{"formula": "AlMg2LiTeSe3", "sg": "P-3m1", "xc": "r2SCAN+rVV10", "magnetization M [μB per atom]": 0.00}
{"formula": "wurtzite AlP", "sg": "P63mc", "case": "Si on P's site", "xc": "the study of a defect (r2SCAN, against HSE06's band edges, with one trapped carrier's self-interaction removed)", "defect formation energy for a midgap Fermi level, minimized over the allowed atomic chemical potentials [eV]": 1.03}